Ni4Zr3Sb2As2 (Fmm2, orthorhombic), neutral antisite As on the Ni sublattice, 33-atom cell / DFT (PBEsol) (remark: doubtful: it relaxed to a cell whose proportions differ from the given one's by over 8%) / calculated E_LUMO − E_HOMO 0.000 eV